Calculated properties

- titanium disilicide (TiSi2) in Fddd, Ag-on-Si substitution (Ag_Si), a < b < c: RPBE + defect scattering theory (remark: not checked against measurements) residual resistivity in the dilute limit (averaged over directions) 21.4 μΩ cm per at.%
- (Y + F)-doped rutile TiO2 (8-f.u. cell, 2 Ti replaced with Y, 2 O replaced with F), most stable of the configurations tested, unstressed P1 structure, axes as in ideal rutile with a ≤ b: r²SCAN+rVV10 (remark: not checked against measurements; the rutile cell is partly reconstructed) lattice constant a 4.816 Å, lattice constant b 4.871 Å, lattice constant c 3.053 Å, volume per formula unit 35.53 Å³, largest deviation of a cell angle from 90° 7.1 degrees
- CH3C(CH2)NC(CH3)NC(CH2)CH3 dissociation into CH3C(CH2)NC(CH3)NCCH3 and CH2 on the Ni-terminated (100) surface of δ-Ni2Si (lattice axes b < a < c): r²SCAN+rVV10//rev-vdW-DF2 (remark: not checked against measurements) reaction energy (each species adsorbed separately) 1.19 eV
- gas-phase reaction Hf(NEtMe)4 + HF → HfF(NEtMe)3 + HNEtMe: transition-state theory on ωB97M(2)//PBE0-D3(BJ) (remark: not checked against measurements; the reactants first form a complex; a lower saddle may have been missed; the barrier from the reactants' complex may be much higher) log10 of the rate per molecule in s⁻¹ under 100 Pa of the co-reactant (200 °C) 6.9, log10 of the rate per molecule in s⁻¹ under 100 Pa of the co-reactant (300 °C) 6.1, log10 of the rate per molecule in s⁻¹ under 100 Pa of the co-reactant (400 °C) 5.5
- calcium monosilicide (CaSi) in Cmcm, Si self-interstitial (Si_i): PBEsol + transition-state theory with r²SCAN vibrations (remark: the same calculation in r2SCAN missed its lab check on diffusion in compounds; a lower path may exist) log10 of the defect's own diffusion coefficient in cm²/s at 300 °C (along a) -6.4
- gaseous Ru(EtCp)Et, name: ethyl(ethylcyclopentadienyl)ruthenium: ωB97X-D3(BJ) shortest Ru-C distance (center to ligand) 2.051 Å, longest Ru-C distance (center to ligand) 2.216 Å, C-Ru-EtCp angle 141 degrees
- amorphous HfO2 on an amorphous In3GaZn2O8 substrate, Zn atom (bonded to 4 O at 1.90 to 2.07 Å; 6.1 Å into the amorphous In3GaZn2O8 from the interface) in a stack: HSE06 ΔSCF (remark: atoms' shifts narrowly missed their lab check; one small model of the interface) core-level Zn 2p binding-energy shift (relative to the mean line inside the amorphous In3GaZn2O8) 0.10 eV
- isolated system of one neutral yttrium atom and one neutral tin atom, spin-polarized (unrestricted), lowest state found: scalar-relativistic r²SCAN expectation value of S² (0.3 Å apart) 8.75, expectation value of S² (0.35 Å apart) 8.76, expectation value of S² (0.4 Å apart) 3.75, expectation value of S² (0.45 Å apart) 3.76, expectation value of S² (0.5 Å apart) 8.77, expectation value of S² (0.6 Å apart) 3.77